Computed values

AuCuSc (I4mm) / DFT-r2SCAN / ħω_p (intraband, unscreened) 4.59 eV / minimum unscreened plasma energy over polarizations 4.13 eV / lowest plasmon energy ħω_pl 11.85 eV / solar absorptance of an opaque sample 51 % / visible light transmittance of a 10 nm film 23 % / spectral width of the indefinite-permittivity range 0.00 eV
InHf4N2S (P-6m2) / DFT-r2SCAN / Bader volume averaged over In sites 26.3 Å³ / Bader volume averaged over Hf sites 13.5 Å³ / Bader volume averaged over N sites 12.2 Å³ / Bader volume averaged over S sites 19.5 Å³
SnCu2Hf2 (Cmmm) / DFT-r2SCAN / reflectance dip wavelength 710 nm / reflectance at the local minimum of the reflection spectrum 49 %
MnCdTeO6 (P-31c) / r2SCAN+U / electric field gradient (EFG) Vzz at cadmium nuclei -2.54 ×10²¹ V/m² / quadrupole asymmetry parameter for cadmium 0.00 / electric field gradient (EFG) Vzz at manganese nuclei 0.87 ×10²¹ V/m² / quadrupole asymmetry parameter for manganese 0.00 / unsigned quadrupole coupling constant (QCC) of Mn 6.94 MHz / max. NQR freq. (Mn) 2.08 MHz
Cu5Pt2Pd5 (C2/m) / DFT-r2SCAN / color coordinate L* 83 / CIELAB a* 1 / CIELAB b* 4 / C*ab 5
Co8Ge2B3 (Pmmn) / DFT-r2SCAN / atomic volume 9.8 Å3/atom
NiFeLa2Ge4 (Amm2) / DFT-r2SCAN / d(log moment)/d(log volume) 0.98 / B 91.6 GPa
Re3Dy2Si5 (P4/mnc) / DFT-r2SCAN / DOS at EF with SOC 0.36 per eV per atom
Na2PaSnSe4 (P2/m) / r2SCAN+rVV10 / Pa–Se nearest-neighbor distance 2.82 Å / Sn–Se nearest-neighbor distance 2.97 Å / Na–Se nearest-neighbor distance 2.99 Å
Ca2RhPt3Ge4 (P-4m2) / DFT-r2SCAN / ε1 at 633 nm -7.2 / imaginary part of the dielectric constant at a wavelength of 633 nm 18
YRuGa4 (Pmma) / DFT-r2SCAN / atomic volume 17.8 Å3/atom
BaAu4Al8Ge (P4mm) / DFT-r2SCAN / ε2 at 3 eV excluding the intraband (Drude) term 16 / ε2 at 5 eV excluding the intraband (Drude) term 7.1